Simulation summary

formula; space group; system; theory; remark; E_f [eV]
In5Ga3As3Sb5; Cm, #8; neutral In vacancy (V_In) (site 4 of 5), 32-atom supercell, elemental reference states; vdW-DF-cx; doubtful: it includes the strain energy of another functional's geometry; 1.61
ZrTiSi2Se2; P4mm, #99; neutral Se self-interstitial (Se_i), 48-atom supercell, elemental reference states; MACE-MPA-0 (machine-learned potential); doubtful: it relaxed to a cell whose proportions differ from the given one's by over 8%; 2.77
Mo2CrIr5; Amm2, #38; neutral Cr-on-Mo antisite (Cr_Mo) (next to 2 Cr, 8 Ir and 2 Mo), 32-atom supercell, elemental reference states; r²SCAN; -; 0.53
Ca2Pt3PdSi4; C222, #21; neutral Pd-on-Pt antisite (Pd_Pt) (4-fold site), 30-atom supercell, elemental reference states; MACE-MPA-0 (machine-learned potential); -; 0.39
TaNb5Ir2; P-4m2; neutral Nb-on-Ir antisite, 32-atom cell, from the pure elements; SOGGA; doubtful: it includes the strain energy of another functional's geometry; 1.74
SrCaAg2; Pmma, #51; neutral Sr self-interstitial (Sr_i), 32-atom supercell, elemental reference states; HSE06; doubtful: it includes the strain energy of another functional's geometry; 2.83
InGa3AsSb3; R3m, #160; neutral Ga-on-In antisite (Ga_In), 32-atom supercell, elemental reference states; HSE06; doubtful: it includes the strain energy of another functional's geometry; -0.25
ScHfPt4Si2; Amm2, #38; neutral Hf vacancy (V_Hf), 32-atom supercell, elemental reference states; HSE06; doubtful: it includes the strain energy of another functional's geometry; 3.70